NaGd₂WO₆ (C2/m) was studied in r2SCAN+U, where its NN W–O separation equals 1.92 angstrom, its NN Na–O separation equals 2.22 angstrom and its NN Gd–O separation equals 2.28 angstrom.
Within DFT-HSE06, Sr(NH₃)₂Cl₂ (C2/m) is found to have a calculated electronic band gap of 6.4 eV.
BaYPd₈B₂ (P6/mmm) was studied in DFT-r2SCAN, where its shear modulus G equals 52.2 GPa, its E-modulus equals 138 GPa, its lateral contraction ratio ν equals 0.32, its mass density equals 9.17 g/cm^3, its bulk modulus B equals 130 GPa and its universal anisotropy index (5G_V/GR + KV/KR − 6) equals 0.26.
Np2O5 (C2/c) was studied in DFT-HSE06, where its calculated electronic band gap equals 3.1 eV.
CuHf₂F₁₁ (C2/c) was studied in DFT-r2SCAN, where its site-resolved magnetic moment (Cu) equals 1.26 μ_B.
Within DFT-HSE06, Na₃Tb₂SbTe₆ (C2/m) (remark: 4f levels left out) is found to have a calculated electronic band gap of 2.3 eV.
Within r2SCAN shifted to the HSE06 gap, Pt₂Ga₂O₇ (Fd3̄m) is found to have a direct absorption edge (α = 10 μm⁻¹) of 4.65 eV, a direct-transition absorption coefficient α(589 nm) of 0.00 per μm and a theoretical maximum power conversion efficiency of a 0.5 μm thick solar cell from direct absorption of 0.0 %.
K2CuMnSe4 (Fddd) was studied in r2SCAN+rVV10, where its plasma frequency ωp equals 0.24 eV, its √⟨v_F²⟩ equals 1.29 ×10⁵ m/s, its lowest free-carrier plasma energy equals 0.22 eV, its ħω_p (max) equals 0.28 eV, its best-axis ρλ equals 925 ×10⁻¹⁶ Ω m² and its spin polarisation of the current equals 100 %.
Ba₃Sc₂Bi₄ (C2/m) was studied in r2SCAN+rVV10, where its average atomic basin volume of barium from Bader analysis equals 31.4 Å^3, its average atomic basin volume of scandium from Bader analysis equals 15.0 Å^3 and its average atomic basin volume of bismuth from Bader analysis equals 56.2 Å^3.
Within DFT-r2SCAN, Na₂MnSe₂S (C2/m) is found to have an energy above hull (E_hull) of 30 meV/atom, a cohesive energy of the solid of 3.25 eV/atom and a mass density of 3.88 g/cm^3.
CaFe₂In₉ (P6/mmm) was studied in DFT-r2SCAN, where its NN Fe–In separation equals 2.58 angstrom and its NN Ca–In separation equals 3.74 angstrom.
Within DFT-r2SCAN, MgTiZn (P4/nmm) is found to have a calculated electronic band gap of 0.0 eV.
Within DFT-r2SCAN, ScNi₂In (P6₃/mmc) is found to have a ratio of absorption cross-section to particle volume for a small sphere suspended in water at wavelengths of 400 to 700 nm of 15 μm²/μm³ and a ratio of absorption cross-section to particle volume for a small sphere suspended in water at wavelengths of 700 to 1350 nm of 6.6 μm²/μm³.
Zr₄RhAg (Cmmm) was studied in DFT-r2SCAN, where its Zr 4d projected DOS at the Fermi level (states/eV per Zr atom) equals 0.49, its Rh 4d projected DOS at the Fermi level (states/eV per Rh atom) equals 0.36 and its Ag 4d projected DOS at the Fermi level (states/eV per Ag atom) equals 0.051.
Within DFT-r2SCAN, AgCrHfS₄ (P2/m) is found to have a shear modulus G of 21.8 GPa, an E-modulus of 58.2 GPa, a lateral contraction ratio ν of 0.34, a mass density of 5.43 g/cm^3, a bulk modulus B of 56.4 GPa and a universal anisotropy index (5G_V/GR + KV/KR − 6) of 5.1.
Within DFT-HSE06, ZnWO₃F₂ (Cmcm) is found to have a calculated Eg^dir of 5.19 eV, a calculated band gap including spin-orbit coupling of 5.05 eV and a calculated smallest same-k valence-to-conduction gap with SOC of 5.16 eV.
Within r2SCAN+U, Sr2CoPdO5 (Cmc21) is found to have a mean atomic volume of 13 Å^3/atom.
Within r2SCAN+rVV10, C₁₀H₁₆CuIN₄Se₂ (C2/c) is found to have a NN H–C separation of 1.08 angstrom, a NN N–C separation of 1.35 angstrom, a NN C–Se separation of 1.87 angstrom, a NN Cu–Se separation of 2.31 angstrom and a NN Cu–I separation of 2.55 angstrom.
Ta₂NiP (P2₁/m) was studied in DFT-r2SCAN, where its bulk elastic modulus equals 249 GPa.
Hf₂Sb₂S₇ (Imm2) was studied in r2SCAN+rVV10 shifted to the HSE06 gap, where its calculated energy difference ΔE (absorption onset minus band gap) equals 0.07 eV, its direct absorption edge (α = 10 μm⁻¹) equals 2.40 eV, its direct-transition absorption coefficient α(589 nm) equals 3.1 per μm and its theoretical maximum power conversion efficiency of a 0.5 μm thick solar cell from direct absorption equals 25.4 %.
CsTl2SeF (P21/m) was studied in r2SCAN+rVV10, where its NN Tl–F separation equals 2.34 angstrom, its NN Cs–F separation equals 2.82 angstrom and its NN Tl–Se separation equals 3.03 angstrom.
Within DFT-r2SCAN, Mg₂NiIr (P4/mmm) is found to have a magnetic moment of 0.0 μ_B/atom.
K₄BaV₆O₁₈ (R3c) was studied in DFT-r2SCAN, where its density-of-states mass of conduction electrons equals 20 mₑ, its Nc at room temperature equals 2.2e+21 cm^-3, its energy difference between the first and second conduction bands equals 0.00 eV, its valence-band hole effective mass equals 13 mₑ, its valence band DOS mass equals 11 mₑ and its effective density of states in the valence band at room temperature equals 9.1e+20 cm^-3.
Within r2SCAN+rVV10 shifted to the HSE06 gap, HgInSBr (P3m1) is found to have a long-wavelength refractive index of 2.47, an ion-clamped dielectric constant of 6.11, a n(589 nm) of 2.73, a Δn (long-wavelength limit) of 0.262, a birefringence at a wavelength of 589 nm of 0.533 and a direct absorption edge (α = 1 μm⁻¹) of 2.04 eV.